Calculated properties

Q: What does r²SCAN give for ZnAgCa2N (P2_1/m, no. 11) (remark: metallic, and in good metals electrons carry most of the heat)?
A: The bulk modulus divided by modulus of rigidity is 2.61, the P-wave velocity VP is 4.17 km s⁻¹, the shear wave velocity is 2.10 km s⁻¹, the average sound velocity is 2.36 km s⁻¹, the Debye temperature is 259 K and the glass limit of κ_lat is 0.64 W/mK.